With rev-vdW-DF2, we obtain for the band of the O-H stretch of hydrogen-bonded OH bonded to Si (one mode per cell) at the reacting site before the step O-MoCl4* + BEt3 → O-MoEtCl3* + BEt2Cl (earlier: MoCl5 binds at O-H and loses Cl as HCl) on Q³ α-cristobalite SiO2(101) surface (4.9 SiOH nm⁻²) (1.6 nm² cell) (remark: such values missed their lab check in r2SCAN+rVV10) a harmonic wavenumber of 3483 cm-1.